Computed values

| Formula | Symmetry | Theory | Result |
|---|---|---|---|
| RaGaSiH | P3m1 | r²SCAN + SOC | valence-band spin splitting 370 meV; conduction band spin-splitting energy 9 meV |
| rhombohedral Tl6PbBr8 | R-3 | r²SCAN + SOC | valence-band spin splitting 0.00 meV; spin-splitting coefficient αVB 0.00 eV Å; conduction band spin-splitting energy 0.00 meV; spin-splitting strength α in the conduction band 0.00 eV Å |
| monoclinic La2GaN3 | C2/c | r²SCAN + SOC | valence-band spin splitting 0.00 meV; spin-splitting coefficient αVB 0.00 eV Å; conduction band spin-splitting energy 0.00 meV; spin-splitting strength α in the conduction band 0.00 eV Å |
| monoclinic MgInF3 | C2/m | r²SCAN + SOC | valence-band spin splitting 0.00 meV; spin-splitting coefficient αVB 0.00 eV Å; conduction band spin-splitting energy 0.00 meV; spin-splitting strength α in the conduction band 0.00 eV Å |
| cubic double perovskite Rb2KBiF6 | - | r²SCAN + SOC | valence-band spin splitting 0.00 meV; spin-splitting coefficient αVB 0.00 eV Å; conduction band spin-splitting energy 0.00 meV; spin-splitting strength α in the conduction band 0.00 eV Å |
| orthorhombic BiSc2NbO8 | Cmmm | r²SCAN + SOC | valence-band spin splitting 0.00 meV; spin-splitting coefficient αVB 0.00 eV Å; conduction band spin-splitting energy 0.00 meV; spin-splitting strength α in the conduction band 0.00 eV Å |
| cubic Fr2NaScBr6 | Fm-3m | r²SCAN + SOC | valence-band spin splitting 0.00 meV; spin-splitting coefficient αVB 0.00 eV Å; conduction band spin-splitting energy 0.00 meV; spin-splitting strength α in the conduction band 0.00 eV Å |
| Sr2B5O9(OH)·H2O | P1 | r²SCAN + SOC | valence-band spin splitting 0.00 meV; conduction band spin-splitting energy 0.00 meV |
| monoclinic C5H6N4OS | C2/c | r²SCAN + SOC | valence-band spin splitting 0.00 meV; spin-splitting coefficient αVB 0.00 eV Å; conduction band spin-splitting energy 0.00 meV; spin-splitting strength α in the conduction band 0.00 eV Å |
| Tl4Nb2S11 | P-1 | r²SCAN + SOC | valence-band spin splitting 0.00 meV; spin-splitting coefficient αVB 0.00 eV Å; conduction band spin-splitting energy 0.00 meV; spin-splitting strength α in the conduction band 0.00 eV Å |
| AgCuTiS3 | P21/m | r²SCAN + SOC | valence-band spin splitting 0.00 meV; spin-splitting coefficient αVB 0.00 eV Å; conduction band spin-splitting energy 0.00 meV; spin-splitting strength α in the conduction band 0.00 eV Å |
| monoclinic C10H8Br2CdCl2N2 | P21/c | r²SCAN + SOC | valence-band spin splitting 0.00 meV; spin-splitting coefficient αVB 0.00 eV Å; conduction band spin-splitting energy 0.00 meV; spin-splitting strength α in the conduction band 0.00 eV Å |